Computed values

DD-r2SCAN predicts that F on O's site next to a vacancy of O in wurtzite BeO [P63mc] (in its lowest form at each charge) (remark: its two charges lie on unlike sites or axes; not checked against measurements) has a transition level above valence band (+1/0) of 8.42 eV, a pressure coefficient of the transition level's height above the valence band (+1/0) of 10 meV/GPa and a pressure coefficient of the transition level's depth below the conduction band (+1/0) of 41 meV/GPa.

DD-r2SCAN gives Ag_Si in 3C-SiC [No. 216] (lowest-energy configuration for each charge state) (remark: not checked against measurements) a transition level above valence band (+1/0) of 0.52 eV, a pressure coefficient of the transition level's height above the valence band (+1/0) of 4 meV/GPa and a pressure coefficient of the transition level's depth below the conduction band (+1/0) of -6 meV/GPa.

DFT-HSE06 gives the (In_Hf–S_O) defect complex in monoclinic HfO2 [No. 14] (lowest-energy configuration for each charge state) (remark: its two charges lie on unlike sites or axes; not checked against measurements) a transition level above valence band (+3/+1) of 1.82 eV, a pressure coefficient of the transition level's height above the valence band (+3/+1) of -17 meV/GPa and a pressure coefficient of the transition level's depth below the conduction band (+3/+1) of 18 meV/GPa.

r2SCAN with HSE06 band edges gives Ru_i in ordered Ga0.875Al0.125As [No. 216] (atomically ordered alloy) (remark: a lower state may be missing; spin-orbit coupling matters here, and is left out; less sure for a partly filled d or f shell) a transition level above valence band (+1/0) of 0.62 eV and a transition level below conduction band (+1/0) of 0.87 eV.

DD-RSH-CAM predicts that Cd_Ge in argutite (GeO2) (remark: the host's gap may be too wide) has a transition level above valence band (0/-1) of 1.45 eV, a transition level below conduction band (0/-1) of 3.74 eV, a transition level above valence band (-1/-2) of 2.06 eV and a transition level below conduction band (-1/-2) of 3.14 eV.

r2SCAN with HSE06 band edges gives Pt_Al in ordered Ga0.75Al0.25P [No. 215] (atomically ordered alloy) (remark: spin-orbit coupling matters here, and is left out; less sure for a partly filled d or f shell; a lower state may be missing; a charge may not be stable) a transition level above valence band (+1/0) of 0.83 eV, a transition level below conduction band (+1/0) of 1.46 eV, a transition level above valence band (0/-1) of 0.98 eV and a transition level below conduction band (0/-1) of 1.30 eV.

G0W0@r2SCAN + r2SCAN relaxation energies predicts that Ir_Ga in cubic GaP (remark: spin-orbit coupling matters here, and is left out; less sure for a partly filled d or f shell; a charge may not be stable; not converged with the cell's size; not checked against measurements) has a transition level above valence band (+2/+1) of 0.20 eV.

HISS predicts that Au_Ga in monoclinic Ga2O3 (at the Ga site with 6 O neighbors (average distance 2.00 Å), spin moment 1 μB in the -1 charge state and 0 μB in the -2 charge state) (remark: it has rearranged away from the named sites; this method missed its lab check) has a transition level above valence band (-1/-2) of 4.40 eV and a transition level below conduction band (-1/-2) of 0.99 eV.

DFT-HSE06 predicts that Zn-site Tc in wurtzite zinc(II) oxide (net spin 3 μB at charge +2 and 4 μB at charge +1, in a metastable form at charge +2) has a transition level above valence band (+2/+1) of 1.91 eV and a transition level below conduction band (+2/+1) of 0.63 eV.

DFT-HSE06 gives a substitutional vanadium atom in cubic diamond (C) (N↑ − N↓ equivalent to 1 μB at q = 0 and 2 μB at q = -1) a transition level above valence band (0/-1) of 3.00 eV and a transition level below conduction band (0/-1) of 2.29 eV.

DD-RSH-CAM gives B_i in bixbyite Dy2O3 (remark: a lower state may be missing; a charge may not be stable; the host's gap may be too wide; this method missed its lab check; 4f levels left out) a transition level above valence band (-1/-2) of 6.03 eV, a transition level below conduction band (-1/-2) of 0.70 eV, a transition level above valence band (-2/-3) of 6.46 eV and a transition level below conduction band (-2/-3) of 0.26 eV.

DD-r2SCAN predicts that a vanadium-on-tin substitution in rutile SnO2 [No. 136] (N↑ − N↓ equivalent to 1 μB at q = +2 and 0 μB at q = +1) has a transition level above valence band (+2/+1) of 0.84 eV and a transition level below conduction band (+2/+1) of 3.15 eV.

DD-r2SCAN gives Zn_Y in cubic Y2O3 (at the Y site with 6 O neighbors (average distance 2.28 Å), spin moment 2 μB in the +1 charge state and 1 μB in the 0 charge state) (remark: the same atoms are lower as another defect) a transition level above valence band (+1/0) of 1.58 eV and a transition level below conduction band (+1/0) of 5.23 eV.

r2SCAN with HSE06 band edges gives interstitial W in zinc-blende ZnS [F-43m] (remark: a lower state may be missing; spin-orbit coupling matters here, and is left out; less sure for a partly filled d or f shell; the host's gap may be too narrow) a transition level above valence band (+2/+1) of 1.79 eV, a transition level below conduction band (+2/+1) of 1.59 eV, a transition level above valence band (+1/0) of 2.62 eV, a transition level below conduction band (+1/0) of 0.75 eV, a transition level above valence band (0/-1) of 3.11 eV and a transition level below conduction band (0/-1) of 0.27 eV.

r2SCAN with HSE06 band edges gives interstitial Mn in PbZrO3 [Pbam] (remark: a lower state may be missing; less sure for a partly filled d or f shell; a charge may not be stable; the host's gap is unsure) a transition level above valence band (+2/+1) of 3.27 eV, a transition level below conduction band (+2/+1) of 0.58 eV, a transition level above valence band (+1/0) of 3.46 eV, a transition level below conduction band (+1/0) of 0.39 eV, a transition level above valence band (0/-1) of 3.51 eV and a transition level below conduction band (0/-1) of 0.35 eV.

DD-RSH-CAM gives Nb_Si in hafnon (HfSiO4) (remark: less sure for a partly filled d or f shell; an unsure finite-size correction; the carriers may be the host's own; a charge may not be stable; this method missed its lab check) a transition level above valence band (-4/-5) of 8.10 eV and a transition level below conduction band (-4/-5) of 0.79 eV.

DFT-HSE06 predicts that substitutional K on the Zn site in ZnSe (zinc monoselenide) (remark: a charge may not be stable; the host's gap may be too narrow; not checked against measurements) has a transition level above valence band (+1/0) of 0.45 eV, a transition level below conduction band (+1/0) of 1.97 eV, a transition level above valence band (0/-1) of 0.60 eV and a transition level below conduction band (0/-1) of 1.82 eV.

DFT-r2SCAN predicts that Hf on Al's site next to S on N's site in wurtzite AlN [P63mc] (in its lowest form at each charge) (remark: the pair may not be bound; not checked against measurements) has a transition level above valence band (+2/+1) of 3.25 eV, a pressure coefficient of the transition level's height above the valence band (+2/+1) of 0 meV/GPa and a pressure coefficient of the transition level's depth below the conduction band (+2/+1) of 42 meV/GPa.

r2SCAN with HSE06 band edges gives Pd_i in cubic La2O3 (remark: a lower state may be missing; less sure for a partly filled d or f shell; r2SCAN misplaces the host's 4f levels; an unsure finite-size correction; a charge may not be stable; the host's gap may be too narrow) a transition level above valence band (+4/+3) of 1.00 eV and a transition level below conduction band (+4/+3) of 3.92 eV.

DFT-HSE06 gives the (C_O–Ge_Al) defect complex in sapphire (Al2O3) (lowest-energy configuration for each charge state) (remark: not checked against measurements) a transition level above valence band (+1/0) of 2.74 eV, a pressure coefficient of the transition level's height above the valence band (+1/0) of 1 meV/GPa and a pressure coefficient of the transition level's depth below the conduction band (+1/0) of 50 meV/GPa.

DFT-r2SCAN gives an extra Ir atom in borophosphosilicate glass with three B and two P to 14 Si (mean over cells' lowest sites) (remark: not checked against measurements; the glass is a bond-switching model; inside a band) a transition level above valence band (+3/+2) of -0.39 eV.

DFT-HSE06 predicts that O interstitial in low-density amorphous InGaZnO4 (5.53 g/cm³) (at a site where it rests at charge 0 as a peroxide ion, with O bonded to Zn at 2.06 Å, Ga at 2.28 Å, In at 2.38 Å, and O bonded to Zn at 2.01 Å, In at 2.19 Å) (remark: a learned potential made the glass; not checked against measurements, and a related check on crystals missed; one site in one model) has a transition level above valence band (0/-2) of 1.80 eV.

HSE06 + a hydrogenic model with r2SCAN's band mass gives Ca_Sb in BiSbTe3 [No. 10] (atomically ordered alloy) (remark: an unsure finite-size correction; spin-orbit coupling matters here, and is left out; this method missed its lab check) a transition level above valence band (0/-1) of 0.00 eV and a transition level below conduction band (0/-1) of 0.63 eV.

DFT-r2SCAN predicts that the (As_N–Cd_Ga) defect complex in α-GaN (lowest-energy configuration for each charge state) (remark: its two charges lie on unlike sites or axes; not checked against measurements) has a transition level above valence band (+1/0) of 0.11 eV, a pressure coefficient of the transition level's height above the valence band (+1/0) of -1 meV/GPa and a pressure coefficient of the transition level's depth below the conduction band (+1/0) of 37 meV/GPa.